Simulation summary

crystal; functional; remark; segregation energy from its most stable site in bulk Ru (negative if bound) [eV]
diffusion of Sb along the (10-11)[1-210] symmetric tilt GB in hcp Ru; GGA-PBEsol; the same calculation in r2SCAN missed its lab check; -0.33